Computed values

HSE predicts that Ba6ZrO8 [I4/mmm] has a calculated Eg (direct) of 3.49 eV and a calculated Eg (with SOC) of 3.46 eV.

HSE gives As2Te2Se [R-3m, rhombohedral] a calculated Eg (direct) of 0.90 eV.

r²SCAN+rVV10 predicts that GeS2-II has a calculated Eg (direct) of 3.10 eV.

HSE gives Bi3PtGe6O18 [P1, triclinic] a calculated Eg (direct) of 2.96 eV.

HSE gives ICl [P21/c] a calculated Eg (direct) of 2.80 eV and a calculated Eg (with SOC) of 2.60 eV.

HSE predicts that CuCdAlTe3 [C2221, orthorhombic] has a calculated Eg (direct) of 1.92 eV and a calculated Eg (with SOC) of 1.67 eV.

HSE06+D3 gives InSiSe3 [P-31m, trigonal] a calculated Eg (direct) of 2.23 eV, a calculated Eg (with SOC) of 1.62 eV, a mass density of 5.34 g/cm³ and a formation energy with respect to competing phases of -58 meV/atom.

HSE gives stannite Ag2CdGeSe4 [I-42m, tetragonal] a calculated Eg (direct) of 0.87 eV.